Calculated properties

Sn solute at the bcc Mo Σ7 (321)[-111] STGB (substitutional solute on the Mo site, 1.08 atoms nm⁻²) was studied in r2SCAN, where its nearest-neighbour Sn–Mo spacing (minimum) equals 2.78 Å, its net atomic charge of the Sn solute from Bader analysis equals -0.18 e and its normal expansion relative to the clean grain boundary equals 0.04 Å.